Zn at the Σ13 (510)[001] symmetric tilt grain boundary in fcc Cu, substituting for Cu, 3.07 solute atoms per nm² by DFT-r2SCAN => shortest Zn-Cu distance 2.58 Å, Bader charge of the Zn solute 0.33 e, expansion normal to the boundary, relative to the clean one 0.04 Å